Q: What does r²SCAN+SOC give for tetragonal Ba-Cu-Ga compound BaCuGa3 [I4mm, no. 107] (at the lattice parameters of BaCuSn3)?
A: The electronic DOS in a window of about ±0.2 eV centered on the Fermi energy is 0.531 states/eV per atom.

Task: estimate the SevenNet-l3i5+D3(BJ) (machine-learned potential) result for trigonal calcium aluminum selenide (Ca2Al2Se5) [P-3m1, no. 164].
Answer: softest optical mode frequency at q = 0 (negative if unstable) 40.98 cm^-1

Q: What does DFT-LDA give for rhombohedral Hf-Ir-Co compound Hf2IrCo3 [R-3m, no. 166]?
A: The electronic DOS in a window of about ±0.2 eV centered on the Fermi energy is 1.302 states/eV per atom, the near-EF spin polarization is -29.17 % and the maximum local spin moment is 0.867 Bohr magnetons.

Task: estimate the HSE06 hybrid DFT result for rhombohedral magnesium mercury zinc selenide (MgHgZn3Se5) [R3m, no. 160].
Answer: enthalpy of formation -0.85 eV atom⁻¹